amorphous SiO2 film surface with an areal OH density of 4.1/nm², reaction [C6H5O3P]H* + Ru(EtCp)2 → [C6H5O3P]Ru(EtCp)* + EtCpH (Ru(EtCp)2 = bis(ethylcyclopentadienyl)ruthenium) at a full inhibitor layer of phenylphosphonic acid (bound by PhPO3H2 + OH* → PC6H6O3* + H2O; 3.4 per nm²), less one molecule per cell,, 1.45 nm² supercell, gas pressure 10 Pa by transition-state theory on HSE06-D3(BJ)//r2SCAN+rVV10 (remark: not checked against measurements; an unconfirmed saddle; one patch of a glass that a learned potential made; the slab has a lower form; with estimated vibrations) → decadic logarithm of the rate coefficient in s⁻¹ for reaction out of the adsorbed state at 250 °C -16.0
bare TiN(100) slab, reaction [C6H5N]H* + InCp → [C6H5N]In* + CpH (InCp = (cyclopentadienyl)indium) at a full inhibitor layer of aniline (bound by aniline → C6H6N* + ½ H2; 4.5 per nm²), less one molecule per cell,, 1.78 nm² supercell, gas pressure 10 Pa by transition-state theory on r2SCAN+rVV10 (remark: not checked against measurements; its electronic state is in doubt; with estimated vibrations) → log10 of the net turnover frequency in s⁻¹ at 150 °C, neglecting competing reactions -9.9, log10 of the net turnover frequency in s⁻¹ at 250 °C, neglecting competing reactions -7.9, log10 of the net turnover frequency in s⁻¹ at 350 °C, neglecting competing reactions -6.6
amorphous HfO2 film surface with an areal OH density of 6.7/nm², reaction O-H* + HfCp(OMe)3 → O-Hf(OMe)3* + CpH (HfCp(OMe)3 = (cyclopentadienyl)trimethoxohafnium) at a full inhibitor layer of (dimethylamino)trimethylsilane (bound by SiMe3(NMe2) + H* → SiC3H9* + C2H7N; 2.5 per nm²), less one molecule per cell,, 1.19 nm² supercell, gas pressure 10 Pa by transition-state theory on optB88-vdW//r2SCAN+rVV10 (remark: not checked against measurements; one patch of a glass that a learned potential made; with estimated vibrations) → Arrhenius Ea of the reaction from the adsorbed state at 250 °C 0.83 eV, decadic logarithm of the rate coefficient in s⁻¹ for reaction out of the adsorbed state at 250 °C 4.0, log10 of the rate constant of the reverse reaction in s⁻¹ at 250 °C -2.0, log10 of the reaction probability at 250 °C -3.7
amorphous WO3 with 4.1 OH per nm² (a model of tungsten's native oxide), carrying the product of O-H* + Ru(dmpd)2 → O-Ru(dmpd)* + Hdmpd, reaction Ru(dmpd)* + H2 → RuH(dmpd)* + H* (with that H on an atom that held the fragment), 1.46 nm² of surface per supercell by HSE06-D3(BJ)//r2SCAN+rVV10 (remark: not checked against measurements; its electronic state is in doubt; one patch of a glass that a learned potential made; the path was followed in a higher electronic state; the precursor's own reaction is doubtful) → annealed-surface reaction energy, separated reactants to adsorbed products 0.50 eV
bare (111) face of copper, reaction [C5H7O2]* + HfCp(OMe)3 → OMe* + [C5H7O2]Hf(C5H5)(OMe)2* (HfCp(OMe)3 = (cyclopentadienyl)trimethoxohafnium) at a full inhibitor layer of acetylacetone (enol) (bound by Hacac → C5H7O2* + ½ H2; 2.7 per nm²), 1.48 nm² of surface per supercell by optB88-vdW//r2SCAN+rVV10 (remark: not checked against measurements; a higher saddle may lie on the way; an unconfirmed saddle) → ETS − E(separated reactants) 0.13 eV, Ea from the adsorbed state 0.95 eV
bare (110) face of tungsten, reaction Hf(NEtMe)4 → Hf(NEtMe)3* + NEtMe* (Hf(NEtMe)4 = tetrakis(ethylmethylamido)hafnium) at a full inhibitor layer of butanethiol (bound by BuSH → C4H9S* + ½ H2; 6.1 per nm²), 1.48 nm² supercell, gas pressure 10 Pa by transition-state theory on rev-vdW-DF2//r2SCAN+rVV10 (remark: not checked against measurements; a surface atom is drawn up, over an unknown barrier; from a constrained structure, not a true saddle; with estimated vibrations) → decadic logarithm of the rate coefficient in s⁻¹ for reaction out of the adsorbed state at 250 °C -92.0
Mo(110), with half a layer of O in threefold hollows (2×1), reaction HfCp(NMe2)3 → C11H22HfN3* + H* (by C-H scission, on the surface's metal atoms; HfCp(NMe2)3 = (cyclopentadienyl)tris(dimethylamido)hafnium), 1.12 nm² cell, gas at 10 Pa by transition-state theory on optB88-vdW//r2SCAN+rVV10 (remark: r2SCAN+rVV10 missed its lab check on sticking probabilities; a lower path may exist; crowded by its periodic images; other bonds change too; with estimated vibrations) → Arrhenius Ea of the reaction from the adsorbed state at 250 °C 0.55 eV, decadic logarithm of the rate coefficient in s⁻¹ for reaction out of the adsorbed state at 250 °C 9.4
amorphous MoO3 with 4.1 OH per nm² (a model of molybdenum's native oxide), carrying the product of Ru(chd)(CO)3 → Ru(chd)(CO)2* + CO, reaction Ru(chd)(CO)2* + H2 → Ru(chd)(CO)2(H2) (which leaves the surface), 1.46 nm² of surface per supercell by HSE06-D3(BJ)//r2SCAN+rVV10 (remark: not checked against measurements; its electronic state is in doubt; one patch of a glass that a learned potential made; the precursor's own reaction is doubtful) → E(adsorbed products) − E(separated reactants) -0.43 eV, ΔEr for non-interacting reactants going to non-interacting products 0.93 eV, byproduct desorption energy, E_des 1.36 eV